[DFT-HSE06] Cu2Nb, (110) slab, ~10 Å thick ({100} of the parent cubic lattice), outermost Cu replaced by Ag: vacuum work function = 4.54 eV
[DFT-r2SCAN] SnWS3Te (No. 44), (010) face, film thickness 8.7 Å: surface energy = 0.12 J/m^2
[DFT-r2SCAN] NbTi2CrN4 (No. 10): density of electronic states g(E) within roughly 0.4 eV on either side of the Fermi level = 0.470 states/eV per atom, spin polarization near E_F = 13.04 %, maximum local spin moment = 2.529 Bohr magnetons
[MACE-MPA-0 (machine-learned potential)] Sn3Au2 (No. 167), silver substitutional on gold, 1 out of 12: substitution energy = 0.29 eV
[rVV10] 4Hc-tantalum diselenide, silicon substitutional on selenium (site 2 of 4), Si doping level: 12.5%: density of electronic states g(E) within roughly 0.4 eV on either side of the Fermi level = 0.640 states/eV per atom
[DFT-HSE06] RhInO3 (No. 62): computed minimum vertical band gap = 2.242 eV
[MACE-MPA-0 (machine-learned potential)] Al3CuLiNiZr3 (No. 190): E_form = -0.40 eV/atom
[optB88-vdW] CoIrSrSi2 (No. 119): computed energy gap = 0.00 eV
[DFT-PBEsol] GaRhVTi (No. 216), copper substitutional on rhodium, 1 out of 8 (remark: doubtful: the moment doesn't fit the electron count, so bands are partly filled on this k-mesh): density of electronic states g(E) within roughly 0.4 eV on either side of the Fermi level = 0.569 states/eV per atom, spin polarization near E_F = -46.54 %, total spin magnetic moment of the cell = 22.19 Bohr magnetons, maximum local spin moment = 2.171 Bohr magnetons
[DFT-r2SCAN] Heusler MgNi2In (Fm-3m), (110) surface, 8.6 Å film: surface energy = 1.22 J/m^2
[HSE03] PtCo2Te6 (No. 162): density of electronic states g(E) within roughly 0.2 eV on either side of the Fermi level = 0.344 states/eV per atom
[rMS-RPBEl] ScSb (scandium antimonide) (No. 194), neutral scandium antisite on the antimony site (site 2 of 2), 32-atom host supercell: density of electronic states g(E) within roughly 0.4 eV on either side of the Fermi level = 0.447 states/eV per atom
[DFT-HSE06] Zn4ScLa (No. 216), zirconium substitutional on scandium, 1 out of 4: density of electronic states g(E) within roughly 0.4 eV on either side of the Fermi level = 0.541 states/eV per atom
[DFT-HSE06] Ta2Hf2Mo3ZrC4N4 (No. 12): density of electronic states g(E) within roughly 0.4 eV on either side of the Fermi level = 0.269 states/eV per atom
[WC] A15 V3Ge (Pm-3n), Cr substituting for Ge, 25% Cr: density of electronic states g(E) within roughly 0.4 eV on either side of the Fermi level = 1.094 states/eV per atom
[DFT-r2SCAN] TiMo3Ga2C2 (P3m1), neutral Ga-on-Mo antisite (site 3 of 3), 32-atom cell: density of electronic states g(E) within roughly 0.4 eV on either side of the Fermi level = 0.460 states/eV per atom
[PBEsol+DMFT] VS2N3Br2 (P-1), neutral N vacancy (site 1 of 3), 32-atom cell: largest screened d-shell local moment in the paramagnetic phase = 0.780 Bohr magnetons, largest instantaneous d-shell magnetic moment = 1.739 Bohr magnetons
[DFT-HSE06] ScBiO4 (Cmmm), Cd substituting for Sc, 1 in 4: computed max. energy gap near E_F = 1.082 eV, computed energy gap between occupied and unoccupied states = 0.000 eV, total spin magnetic moment of the cell = 1 Bohr magnetons, maximum local spin moment = 0.174 Bohr magnetons
[SOGGA] ordered Mg0.25Cd0.75S0.5Se0.5 (No. 42), arsenic substitutional on sulfur, 1 out of 8: total spin magnetic moment of the cell = 0.999 Bohr magnetons, maximum local spin moment = 0.250 Bohr magnetons
[DFT-PBEsol] Zn4CuCa2Si3 (No. 21), tin substitutional on silicon (4-fold site), 1 out of 9: substitution energy = -0.08 eV
[SevenNet-l3i5 (machine-learned potential)] AgCuAl4 (P3m1), (11-20) surface, 4.2 Å film (remark: doubtful: the cells may differ in a second way, such as a distortion that only some of them made, so their differences needn't come from the stated change): surface energy = 0.96 J/m^2
[PET-OMat-S (machine-learned potential)] Zn4Ag4Au5 (No. 87): volume per atom = 16.9 Å^3/atom
[r²SCAN+D3(BJ)-ATM] Ag4Pd3 (No. 71), (100) face, film thickness 5.6 Å: vacuum work function = 4.54 eV
[TM] Ag5Al3 (C2/m), (100) surface, 13.9 Å film (remark: doubtful: it includes the strain energy of another functional's geometry): surface energy = 1.21 J/m^2
[DFT-PBEsol] Ni2MoTi3 (No. 123): volume per atom = 13.9 Å^3/atom
[DFT-r2SCAN] ScAgTe2 (P-421m), (001) surface, 4.6 Å film: E_vac − E_CBM = 4.04 eV
[DFT-r2SCAN] WPt9Cu2 (P4/mmm), Fe substituting for Cu, 1 in 8: cell length a = 3.899 Å, lattice constant c = 11.63 Å, average distance from the dopant site to its 12 nearest neighbors = 2.752 Å, relative change in volume per atom = 0.152 %
[HSE06+D3(BJ)] ordered VW0.5Mo0.5S4 (No. 156): density of electronic states g(E) within roughly 0.4 eV on either side of the Fermi level = 0.059 states/eV per atom, spin polarization near E_F = -7.27 %, maximum local spin moment = 1.081 Bohr magnetons
[DFT-PBEsol] fergusonite LaNbO4 (C2/c), Re substituting for Nb, 1 in 4: substitution energy = 5.29 eV
[DFT-r2SCAN] NiTeS2 (No. 166), (11-20) face, film thickness 3.4 Å: vacuum work function = 5.54 eV
[DFT-r2SCAN] Ru6V5Si (No. 65), neutral vanadium monovacancy (next to 8 Ru and 6 V), 36-atom host supercell: average outward displacement of the defect's nearest neighbors = -0.049 Å, displacement d_max of the most displaced host atom = 0.111 Å
[DFT-PBEsol] Al2Au7Mg (No. 139) (remark: without LO-TO splitting): ω_max(Γ) = 300 cm^-1